Crystal  Space group  Case  Method  Result
Zr3RuAl3Ge2  P31m  Ga substituting for Ge, 1 in 6  BEEF-vdW  N(E) within ~0.4 eV of E_F 0.536 states/eV per atom
Nb₂Pt₉Au  No. 123  point defect Au_Nb×, 24-atom simulation cell  r²SCAN+SOC  N(E) within ~0.4 eV of E_F 0.732 states/eV per atom
FeNiB  No. 51  -  r²SCAN  N(E) within ~0.4 eV of E_F 0.634 states/eV per atom; spin polarization near the Fermi level -59.18 %; largest local spin magnetic moment μ_spin 2.685 μ_B
Pd₅AuCu₂  No. 139  point defect Ag_Cu, 1 in every 8 substituted  r²SCAN+rVV10  N(E) within ~0.4 eV of E_F 0.807 states/eV per atom
Sr₆Y₃CdAg₅  No. 65  near pair  r²SCAN+D3(BJ)-ATM  N(E) within ~0.4 eV of E_F 0.874 states/eV per atom
Hf₅AlSn₂  No. 15  point defect Sn_Al×, 32-atom simulation cell  GGA-PBEsol  N(E) within ~0.4 eV of E_F 0.794 states/eV per atom
Ti₆TaAlC₄  No. 187  -  vdW-DF-C09  N(E) within ~0.4 eV of E_F 0.472 states/eV per atom
TbIrSi₃  No. 107  point defect Ga_Si (5-fold site), 1 in every 15 substituted  r²SCAN  N(E) within ~0.4 eV of E_F 0.559 states/eV per atom; spin polarization near the Fermi level -54.28 %; cell spin magnetic moment 29.52 μ_B; largest local spin magnetic moment μ_spin 5.949 μ_B